- ZrSi2 (zirconium silicide) (space group Cmcm), Pt solute, chemical potentials bounded by the elemental phases or spontaneous vacancy formation, competing compounds not considered: r²SCAN (remark: this method missed its lab check; this route is in doubt) equilibrium activation energy of diffusion by Zr vacancies, from its most stable site (Zr-rich) 10.45 eV, equilibrium activation energy of diffusion by Zr vacancies, from its most stable site (Si-rich) 6.49 eV